DFT results

alpha-quartz SiO₂(0001) bearing 9.7 geminal silanol groups per square nanometer, N atom (in C8H25N4Zr; bonded to 2 C and Zr; one of 3 alike) of reacted Zr(NMe2)4 (turned into C8H25N4Zr (with H from the slab, on O)), coverage 0.70 per nm² by r²SCAN+rVV10 (remark: other products may be lower) -> d(N–C) 1.45 angstrom, d(N–Zr) 2.07 angstrom, vertical distance above the highest heavy atom of the adsorbate-free surface 2.9 angstrom
β-Si3N4(0001) with 6.0 NH2 and 6.0 NH per nm², N atom (in C10H24MoN3; bonded to 2 C and Mo) of the adsorbed product of the step N-H* + Mo(NtBu)2(NMe2)2 → N-Mo(NtBu)2(NMe2)* + HNMe2, coverage 0.67 per nm² by r²SCAN+rVV10 (remark: the product may have lower forms) -> d(N–C) 1.45 angstrom, d(N–Mo) 1.97 angstrom, vertical distance above the highest heavy atom of the adsorbate-free surface 2.3 angstrom
Mo(110), with half a layer of O in threefold hollows (2×1), N atom (in C6H16NSi; bonded to 2 C and Si) of reacted SiH3(NiPr2) (split into C6H16NSi (on O) and H (on Mo)), coverage 0.89 per nm² by r²SCAN+rVV10 (remark: other products may be lower) -> d(N–C) 1.48 angstrom, d(N–Si) 1.69 angstrom, vertical distance above the highest heavy atom of the adsorbate-free surface 2.8 angstrom
4H-silicon carbide, Nᵢ-Nᵢ associate, 4H polytype, charge 0, C1 symmetry by PBEsol at r²SCAN's lattice -> length of the shortest N–C bond at the defect center 1.431 angstrom, length of the 2nd shortest N–C bond at the defect center 1.451 angstrom